{"compound": "Mn2Co5Ni", "space_group": "No. 65", "method": "PBEsol", "density of states N(E) averaged over approximately E_F ± 0.4 eV [states/eV per atom]": 1.472, "spin polarization near E_F [%]": 38.66, "largest atomic spin magnetic moment [μB]": 2.207}
{"compound": "ScOsGe", "space_group": "No. 189", "system": "neutral Os monovacancy, calculated in a cell of 27 atoms", "method": "HSE06", "density of states N(E) averaged over approximately E_F ± 0.4 eV [states/eV per atom]": 0.245}
{"compound": "SrCaMnSe3", "space_group": "No. 63", "system": "neutral Mn monovacancy, calculated in a cell of 36 atoms", "method": "PBE0", "remark": "not the ground state", "theoretical widest DOS gap near the Fermi level E_F [eV]": 2.348, "net magnetic moment of the simulation cell (spin only) [μB]": 23, "largest atomic spin magnetic moment [μB]": 4.390}
{"compound": "Ga3AlP3Sb", "space_group": "No. 156", "system": "Ni at the Ga position (site 2 of 6), substituted fraction x = 1/18", "method": "HSEsol", "theoretical energy gap between occupied and unoccupied states [eV]": 0.000, "largest atomic spin magnetic moment [μB]": 0.895}
{"compound": "Heusler MnCo2Si", "space_group": "No. 225", "method": "PBEsol", "a-axis lattice constant [Å]": 5.560, "theoretical density [g/cm3]": 7.764, "average nearest-neighbor distance [Å]": 2.407, "mean bond length at the Si site for 8-fold coordination [Å]": 2.407, "experiment": "a = 5.654 Å (bulk)"}
{"compound": "Ti3RhPt2", "system": "(110) slab, ~8 Å thick ({110} of the parent tetragonal lattice)", "method": "HSE06", "vacuum work function [eV]": 4.32}
{"compound": "Ta2NbW3Mo6", "space_group": "No. 71", "method": "PBEsol", "density of states N(E) averaged over approximately E_F ± 0.4 eV [states/eV per atom]": 0.479, "VRH shear modulus G [GPa]": 122.7, "Young's modulus (Voigt–Reuss–Hill average) [GPa]": 320.1, "ν_H": 0.305, "polycrystalline longitudinal sound velocity [km/s]": 5.628, "shear sound speed (polycrystalline) [km/s]": 2.982}
{"compound": "GaBAs2", "space_group": "No. 156", "method": "LDA", "remark": "doubtful: the gap is so narrow that the bands may be crossed or inverted", "theoretical minimum vertical band gap [eV]": 0.180}
{"compound": "Nb3MnS6", "space_group": "P6322", "system": "Cd substituting for Mn, 1 in 4", "method": "r2SCAN", "ΔE_sub [eV]": 1.12}
{"compound": "In3Te", "space_group": "No. 166", "method": "HSE06", "density of states N(E) averaged over approximately E_F ± 0.2 eV [states/eV per atom]": 0.354, "average band velocity magnitude at E_F [10⁵ m/s]": 10.39}
{"compound": "(101)-oriented CaSc2In3 surface", "space_group": "No. 123", "system": "13.6 Å slab", "method": "HSE12s", "vacuum work function [eV]": 3.51}
{"compound": "FeSbTe", "space_group": "Pnma", "method": "PET-OMat-S (machine-learned potential)", "remark": "not the ground state", "formation energy [eV per atom]": 0.27}
{"compound": "FeB2O4", "space_group": "No. 15", "method": "r2SCAN", "remark": "not the ground state", "a-axis lattice constant [Å]": 9.654, "unit-cell edge length b [Å]": 5.526, "cell parameter along the c axis [Å]": 4.408}
{"compound": "Ti3Co2", "space_group": "P4/mmm", "system": "Fe substituting for Co (13-fold site), 1 in 16", "method": "PBEsol", "a-axis lattice constant [Å]": 2.942, "cell parameter along the c axis [Å]": 15.49, "⟨d⟩ from the doped site to its 13 NNs [Å]": 2.690, "relative change in volume per atom [%]": -0.005}
{"compound": "Cs2PtH4", "space_group": "No. 136", "method": "r2SCAN", "formation energy [eV per atom]": -0.49}
{"compound": "ZrS3", "space_group": "No. 11", "system": "C at the S position (site 1 of 3), substituted fraction x = 1/24", "method": "r2SCAN+rVV10", "a-axis lattice constant [Å]": 5.122, "unit-cell edge length b [Å]": 3.673, "cell parameter along the c axis [Å]": 8.990, "avg. dopant–NN distance [Å]": 1.681, "relative change in volume per atom [%]": 0.196}